Tl2ZnSnF6 [R-3]
functional: r²SCAN
electron effective mass in the ab plane: 0.99 m0
electron effective mass me* along the c direction: 0.54 m0

CoIn2 [P-1, no. 2]
functional: r²SCAN
saturation magnetisation μ_0M_s: 0.14 T
spin polarization at the Fermi level: -15 %

Na3LiHf2Se6 [C2/m, no. 12]
functional: r²SCAN
Hf 5d PDOS per atom integrated over occupied states: 2.6
Se 4p PDOS per atom integrated over occupied states: 4.9
Se 4p-band center vs. VBM (occupied states): -2.06 eV

HfTi2 [P6/mmm]
functional: r²SCAN
volume dependence of the magnetic moment, ∂ln m/∂ln V: 3.55
bulk modulus (K): 104 GPa

Y3AgZn3 [C2/m, no. 12]
functional: r²SCAN
first-neighbor distance r(Ag–Zn): 2.56 Å
shortest Zn–Zn distance: 2.58 Å
first-neighbor distance r(Y–Zn): 2.97 Å

rock-salt MnTe [Fm-3m]
functional: r²SCAN+rVV10
single-crystal elastic constant C11: 117 GPa
single-crystal elastic constant C12: 28.9 GPa
single-crystal elastic constant C44: 30.7 GPa

K4MnU3S12 [Im-3m, no. 229]
functional: r²SCAN+rVV10
site-projected magnetic moment of Mn: 4.25 Bohr magnetons
site-projected magnetic moment of U: 0.20 Bohr magnetons

CaPd6Au5 [Immm, no. 71]
functional: r²SCAN
average interband ε₂ between 800 and 2500 nm: 31